Calculated properties

Calculations on the gas-phase electron-impact dissociative ionization e + TaFCl → TaCl⁺ + F + 2e with PBE0-D3(BJ)//ωB97X-D3(BJ) (remark: not checked against measurements; a ground state's spin is unsure) yield an Eth (thermochemical, 0 K) of 13.99 eV.